First-principles data

We ran r2SCAN+rVV10 on the Cs1 In1 Te3 Zn1 (001) surface (C2/c) and found that its VBM depth below vacuum is 4.60 eV.